Simulation summary

gas-phase insertion reaction of SiCl₂ with RuOF₄ giving RuO(SiCl₂F)F₃
functional: r2SCAN-D4//ωB97X-D3(BJ)
remark: the same calculation in ωB97M-V missed its lab check on transition metals' reaction enthalpies; a species has a lower, rearranged form
enthalpy of reaction at 298 K: -356.0 kJ/mol

C (Fd-3m), B on C's site next to interstitial H, net spin 0 μB at charge 0 and 1 μB at charge -1
functional: r²SCAN
remark: the pair isn't bound at some charges; from an extrapolated curve; such values missed their lab check
relaxation energy in charge state -1, from the equilibrium geometry of charge state 0: 2.90 eV